First-principles data

Compound	System	Theory	Remark	Result
uncharged 180° domain wall in an SnS-type monolayer of PbSnS2 (Sn and S above, Pb and S below)	started on a row with a lower metal, two walls per 10 cells	r²SCAN+rVV10	not checked against measurements; the wall may be at a saddle, and functionals differ widely	domain wall energy (negative if stripe domains are favored) 20.33 meV/Å; wall width from the steepest gradient between rows 7.0 Å; ratio of the peak polar displacement between domain walls to that of the monodomain layer 1
monolayer of NbOI2-type NbOCl2 containing an uncharged 180° domain wall	at +4% strain along the metal-oxygen chain axis with the other axis held, started between two pairs of chains, two walls per 4 cells	PBEsol	not checked against measurements; the wall may be at a saddle, and functionals differ widely	domain wall energy (negative if stripe domains are favored) 0.92 meV/Å; wall width from the steepest gradient between rows 3.7 Å; ratio of the peak polar displacement between domain walls to that of the monodomain layer 1
uncharged 180° domain wall in an SnS-type monolayer of Sn2SeTe (Sn and Se above, Sn and Te below)	started on a row with an upper metal, two walls per 6 cells	r²SCAN+rVV10	not checked against measurements; the wall may be at a saddle, and functionals differ widely	domain wall energy (negative if stripe domains are favored) 40.28 meV/Å; ratio of the peak polar displacement between domain walls to that of the monodomain layer 0.92
uncharged 180° domain wall in an SnS-type monolayer of Ge2SSe (Ge and S above, Ge and Se below)	started on a row with a lower metal, two walls per 10 cells	PBEsol	not checked against measurements; the wall may be at a saddle, and functionals differ widely	domain wall energy (negative if stripe domains are favored) 48.22 meV/Å; wall width from the steepest gradient between rows 6.1 Å; ratio of the peak polar displacement between domain walls to that of the monodomain layer 0.98
monolayer of NbOI2-type TiOBr2 containing an uncharged 180° domain wall	started between two chains, two walls per 2 cells	r²SCAN+rVV10	not checked against measurements; the wall may be at a saddle, and functionals differ widely	domain wall energy (negative if stripe domains are favored) 0.09 meV/Å; ratio of the peak polar displacement between domain walls to that of the monodomain layer 1